Simulation summary

LC-ωPBE-D3(BJ)/SMD//B3LYP-D4 run on oxidation of the Si-C bond in Si(OH)F2-CH3 (a low-k organosilicate cluster model) by peroxyacetic acid in aqueous solution, 3 extra explicit H2O, [etchant] = 1 M, multistep oxidation pathway (remark: this method missed its lab check) finished: Gibbs free energy of activation ΔG‡ at 25 °C for the greatest climb from the reactants or any previously reached minimum = 156.6 kJ mol⁻¹, decadic logarithm of the Eyring–Polanyi rate per bond in s⁻¹ at 25 °C with etchant at 1 mol dm⁻³ = -14.6
RPBE//rev-vdW-DF2 run on decomposition of adsorbed Ir(CH2CHCH2)(CO)3 to adsorbed Ir(CO)3 and adsorbed CH2CHCH2 on Ir(211) with 7.7 preadsorbed O atoms per nm², simulation cell of 1.82 nm² in the surface plane (remark: an adsorbed state may be short-lived; it may split as it lands; the barrier may be too high, as the path starts above the reactants' lowest state; a lower path may have been missed; the reactant is unbound in this method, so this means little) finished: activation energy (Ea) relative to the adsorbed reactant state = 1.38 eV
r2SCAN run on amorphous In-Zn mixed oxide with a molar In-to-Zn ratio of 1:1, Zn atom (bonded to 4 O; 3.65 Å from the defect) at an O vacancy (charge 0; the missing O was bonded to 4 In; nearest metals In at 1.4 Å, In at 2.0 Å, In at 2.4 Å, In at 2.5 Å and Zn at 3.3 Å) (remark: such values missed their lab check; a learned potential made the glass) finished: ⁶⁷Zn NQCC (C_Q) = -21.0 MHz, asymmetry parameter η of the electric field gradient tensor = 0.18
HSE06-D3(BJ)//r²SCAN+rVV10 with a ωB97M-V cluster correction run on amorphous SiO2 with a surface OH concentration of 4.1 × 10¹⁴ cm⁻², etch step (*O)2SiF2 + HCl(g) + NH3(g) → (*O)SiClF2 + *OH + NH3(g) (HCl breaking the Si-O back bond, with NH3 as the proton's relay; once the site has reacted with 1 HF), 1.45 nm² slab cell, reaction at the Si with starting bonds of 1.57 and 1.58 Å to F and 1.60 and 1.61 Å to O, of which the 1.61 Å one is cleaved (remark: not checked against measurements; one patch of a glass that a learned potential made; one site of one small amorphous model; the surface is metastable, as it has a lower form) finished: ΣE(isolated products) − ΣE(isolated reactants) = -0.05 eV
PBE0-D3(BJ)/SMD//B3LYP-D4 run on aqueous GeH2(SiH3)-SiH3 + HF2⁻ reaction (Ge–Si cleavage, SiGe cluster model), no further explicit solvent waters, etchant at 1 M, associative alternative path, not the lowest located (remark: this method missed its lab check; with so few waters the barrier may be far off; ωB97M-V's barriers for Ge and SiGe are far above those from measured etch rates) finished: Gibbs free energy of activation ΔG‡ at 25 °C for the greatest climb from the reactants or any previously reached minimum = 146.0 kJ mol⁻¹
DD-PBE0 + transition-state theory with r²SCAN prefactors run on H interstitial in amorphous In-Sn-O (In:Sn = 5:1), sample-averaged (remark: a learned potential made the glass; the activation energy is too high, to judge by measurements on In-Ga-Zn oxides) finished: common logarithm of the defect's effective diffusion coefficient in cm² s⁻¹, 100 °C, EF = EC, trapping at charge -1 included = -19.3, common logarithm of the defect's effective diffusion coefficient in cm² s⁻¹, 200 °C, EF = EC, trapping at charge -1 included = -15.6, common logarithm of the defect's effective diffusion coefficient in cm² s⁻¹, 300 °C, EF = EC, trapping at charge -1 included = -13.2, common logarithm of the defect's effective diffusion coefficient in cm² s⁻¹, 400 °C, EF = EC, trapping at charge -1 included = -11.4
HSE06 at r²SCAN's lattice run on β-Ga2O3 (C2/m), Be on Ga's site next to Fe on Ga's site, charge 0, at a 6-fold site of Ga and a 4-fold site of Ga, C1 symmetry, local vibrational mode: the 2nd highest of 2 (remark: its lab check passed, but had no case like this; may lie within the host's longitudinal optical band) finished: harmonic wavenumber = 852 1/cm
rev-vdW-DF2 run on Mo(C6H6)(CO)3* dissociation into Mo(C6H6)(CO)2* and CO* on Mo(110) with 1.7 preadsorbed C6H6 per nm², simulation cell of 1.75 nm² in the surface plane (remark: this method missed its lab check on clean surfaces' barriers; the barrier may be too high, as the path starts above the reactants' lowest state; the clean surface's value is doubtful) finished: change in apparent activation energy relative to the clean surface, both measured from the gas phase = 0.15 eV
LAK on r²SCAN geometries run on amorphous In-Ga-Zn oxide (In:Ga:Zn = 5:1:6), In atom (bonded to 5 O; 3.05 Å from the defect) at interstitial H (charge -1; as a hydroxyl; nearest metals Zn at 2.4 Å, In at 2.4 Å, Zn at 2.4 Å, In at 2.5 Å and Zn at 2.9 Å) (remark: such values missed their lab check, which had only other elements; a learned potential made the glass; the structure isn't a minimum in HSE06; it may ionize in a larger cell; metals trap two of the electrons, and in HSE06 such forms are almost never as stable as charge +1) finished: ¹¹⁵In quadrupolar coupling constant C_Q = 202 MHz
RPBE//r²SCAN+rVV10 run on amorphous ZrF4, reaction Zr* + 4 F* + 3 SiI4(g) → Zr vacancy + ZrFI3(g) + 3 SiFI3(g) at a top Zr atom (originally bonded to 6 F), 1.39 nm² cell (remark: r2SCAN+rVV10 missed its lab check on which materials etch; one site of one small amorphous model) finished: energy of the overall reaction per atom removed = 0.95 eV
HSE06 run on 2H-molybdenum diselenide (P63/mmc, no. 194), Cr interstitial (remark: a lower state may be missing; a charge may not be stable; this method missed its lab check) finished: most positive stable charge = 2 e
r2SCAN run on a-In2O3, In atom (bonded to 6 O; 2.85 Å from the defect) at interstitial H (charge +1; as a hydroxyl; nearest metals In at 2.5 Å, In at 2.6 Å, In at 2.7 Å, In at 2.8 Å and In at 2.9 Å) (remark: not checked against measurements; a learned potential made the glass; without the cell's charged background, about 0.2 eV higher per unit of positive charge; with the core hole its sign may differ) finished: initial-state ΔBE(In 1s) vs. the In mean in the defect-free film = -0.11 eV, initial-state In 1s core-level shift (CLS) from the same atom's binding energy in the pristine structure = 0.14 eV
rev-vdW-DF2 on r²SCAN+rVV10 geometries run on isolated Al atom on substrate-free 1T-SnS2 single layer with a cross-layer S vacancy pair on nearest-neighbour top and bottom sites (remark: not checked against measurements; a lower state that displaces an atom of the sheet isn't counted) finished: through-sheet diffusion barrier from the deepest site = 1.49 eV
HSE06 run on monoclinic HfO2 (P21/c), Sn on Hf's site next to W on Hf's site, in its lowest form at each charge (remark: not checked against measurements) finished: formation energy relative to the unstrained crystal at -1.5% hydrostatic volume strain, charge +2, Fermi energy at the valence band edge = -79 meV, formation energy relative to the unstrained crystal at +1.5% hydrostatic volume strain, charge +2, Fermi energy at the valence band edge = 39 meV, E_form(ε_biax = -2%) − E_form(ε_biax = 0), (001) plane, q = +2, EF = EV = -541 meV, E_form(ε_biax = +2%) − E_form(ε_biax = 0), (001) plane, q = +2, EF = EV = 309 meV, change in defect formation energy at -1% strain under uniaxial stress along [100], charge state +2, Fermi level at the VBM = -104 meV, change in defect formation energy at +1% strain under uniaxial stress along [100], charge state +2, Fermi level at the VBM = 100 meV
PBEsol on HSE06 geometries run on 3C-silicon carbide (F-43m, no. 216), vanadium dopant on a Si site, 3C polytype, charge 0, spin 1/2, about D2d symmetry, nucleus: Si with 4 C at 1.87 to 1.89 Å, 3.1 Å from the atom with the most spin, mean of 8 alike (remark: not a gapped ground state in this method; the isotropic part lacks core polarization) finished: Fermi-contact hyperfine coupling a for silicon-29 = -20.9 MHz, anisotropic HF interaction constant b for ²⁹Si (defined by A∥ = a + 2b) = -1.05 MHz
rev-vdW-DF2 run on RuCl2(CO)3* dissociation into RuCl2(CO)2* and CO* on Ru(0001) with 7.9 preadsorbed NH per nm², simulation cell of 1.02 nm² in the surface plane (remark: this method missed its lab check on clean surfaces' barriers; the barrier may be too high, as the path starts above the reactants' lowest state; the layer rearranges into a higher form than its reference, and a lower one may exist) finished: ETS relative to the gas-phase reactant = -3.03 eV, change in apparent activation energy relative to the clean surface, both measured from the gas phase = 1.60 eV
LAK ΔSCF on r²SCAN geometries run on amorphous Ga-Zn mixed oxide with a molar Ga-to-Zn ratio of 1:1, Zn atom (with a share of the trapped electrons; neighbours O at 1.85 and 2.33 Å; nearest metal Ga at 2.40 Å; 2.17 Å from the defect) at an O vacancy holding one H (charge -1; as H on metal; the missing O was bonded to 2 Ga and 1 Zn; nearest metals Ga at 1.7 Å, Ga at 2.0 Å, Zn at 2.2 Å, Ga at 3.6 Å and Ga at 3.6 Å) (remark: not checked against measurements; a learned potential made the glass; metals trap two of the electrons; without the cell's charged background, about 0.2 eV higher per unit of positive charge) finished: Zn 2p BE shift vs. mean Zn BE of the defect-free film = 0.33 eV
HSE06 on r²SCAN+rVV10 geometries run on Hf0.5Zr0.5O2:(Ca,Ta) in the polar Pca2₁ phase, on 6.25% and 12.5% of cation sites respectively, σ = 0, Hf13Zr13Ta4Ca2O64 SQS (one configuration), homogeneous P reversal through Pbcm, O anions traversing the metal planes finished: computed band gap (at the transition state) = 4.75 eV
r2SCAN run on amorphous In-Zn mixed oxide with a molar In-to-Zn ratio of 2:1, In atom (bonded to 5 O; 3.98 Å from the defect) at interstitial H (charge +1; as a hydroxyl; nearest metals In at 2.6 Å, In at 2.6 Å, In at 2.7 Å, Zn at 2.8 Å and Zn at 2.9 Å) (remark: not checked against measurements; a learned potential made the glass; without the cell's charged background, about 0.2 eV higher per unit of positive charge; with the core hole its sign may differ) finished: initial-state ΔBE(In 1s) vs. the In mean in the defect-free film = 0.08 eV, initial-state In 1s core-level shift (CLS) from the same atom's binding energy in the pristine structure = 0.12 eV
r²SCAN+rVV10 run on polar orthorhombic (Pca21) Hf0.5Zr0.5O2 with Ag on 6.25% of the cation sites and compensating vacancies on 4.69% of the O sites, stress-free, one quasi-random Hf15Zr15Ag2O61 cell finished: calculated density = 8.073 g/cc, effective polar vibrational mode frequency = 277 1/cm
r²SCAN-D4/SMD//B3LYP-D4 run on Si–C bond-breaking reaction of SiF3-CH2CH2SiH3 (a cluster modeling SiC or SiCO) with HF2⁻ in water, plus 3 explicit H2O, etchant conc. 1 M, proceeding associatively (remark: this method missed its lab check) finished: complexation free energy at 25 °C (reactant complex minus separated reactants) = 29.3 kJ mol⁻¹, ΔG‡(TS1) vs. separated reactants (Si–F formation, 25 °C) = 30.7 kJ mol⁻¹, ΔG of the first intermediate (adduct) vs. separated reactants at 25 °C = -0.9 kJ mol⁻¹, ΔG(TS2, Si–F formation + H transfer) vs. separated reactants at 25 °C = 27.0 kJ mol⁻¹, Gibbs free energy change from the separated reactants to the second intermediate, an adduct, at 25 °C = 19.5 kJ mol⁻¹, relative free energy of the third TS with respect to the separated reactants, Si-C scission and H transfer at 25 °C = 90.0 kJ mol⁻¹
r2SCAN run on monoclinic zirconia, As dopant on an O site, at the O site with 4 Zr neighbors (average distance 2.21 Å), spin moment 0 μB in the +5 charge state and 1 μB in the +4 charge state, with the +5 charge state in a metastable structure (remark: it has rearranged away from the named sites; one charge is never the lowest (negative U); an unsure charge correction; such values missed their lab check) finished: reorganisation energy λ for q = +5, starting at the q = +4 equilibrium geometry = 1.37 eV, Huang–Rhys factor for lattice relaxation after the charge-state change +4 → +5, evaluated in charge state +5 = 47, 1D effective phonon energy ħΩ, charge +5, +5/+4 CCD = 25 meV, reorganisation energy λ for q = +4, starting at the q = +5 equilibrium geometry = 2.44 eV, Huang–Rhys factor for lattice relaxation after the charge-state change +5 → +4, evaluated in charge state +4 = 98, 1D effective phonon energy ħΩ, charge +4, +5/+4 CCD = 23 meV
HSE06 run on B4 zinc oxide, Na dopant on a Zn site next to a Na dopant on a Zn site, charge-state-specific ground-state geometry (remark: not checked against measurements) finished: lowest of the three principal elastic dipole components, charge -1, Fermi level pinned to the VBM (positive = lattice dilation) = 9.0 eV, middle principal elastic dipole moment at charge -1, Fermi level at VBM (sign convention: positive expands the crystal) = 11.7 eV, largest eigenvalue of the defect force-dipole tensor at charge -1, with the Fermi level at the valence band edge (positive when the defect expands the lattice) = 12.1 eV
HSE06 run on rutile tin dioxide, vacancy on the Sn sublattice, total magnetization (μB): 0 for q = 0, 1 for q = -1, metastable minimum for q = 0 (remark: the same atoms are lower as another defect; one vibration describes it poorly; such barriers missed their lab check, and real ones can be far lower) finished: electron capture barrier Eb (classical, CCD, initial charge state q = 0) = 0.67 eV